Calculations on Co$_{6}$PdNi (No. 156) with DFT-r2SCAN yield a unit-cell parameter a of 2.532 Å and a unit cell dimension c of 16.30 Å.

Calculations on Cs$_{2}$Rb$_{2}$Ag$_{3}$AuS$_{2}$Se$_{2}$ (No. 1) with DFT-HSE06 (remark: doubtful: two programs disagree under PBEsol) yield a harmonic mean of the directional hole effective masses of 1.726 m_e.